DFT results

| crystal | case | functional | remark | activation barrier (from the adsorbed state) [eV] | transition-state energy (relative to the separated reactants) [eV] | reverse barrier [eV] |
|---|---|---|---|---|---|---|
| amorphous SiO2 with 4.1 OH per nm² | etch step (*O)2SiF(OH) + H2O(g) → (*O)SiF(OH)2 + *OH (H2O breaking the Si-O back bond), at a site where one Si atom starts bonded to F at 1.59, O at 1.59, O at 1.61, O at 1.63 Å, 1.45 nm² cell | RPBE//r2SCAN+rVV10 | r2SCAN+rVV10 missed its lab check on barriers; one patch of a glass that a learned potential made; one site of one small amorphous model; the reference surface relaxed to a lower form; the surface is metastable, as it has a lower form | 1.59 | 1.30 | 0.94 |